First-principles data

GeSSe, sheet by PET-OMat-S (machine-learned potential) → mean in-plane Young's modulus of the sheet 59.46 N/m
V3Hf2N5 (R-3m, no. 166) by MACE-MPA-0 (machine-learned potential) → energy of formation -1.34 eV per atom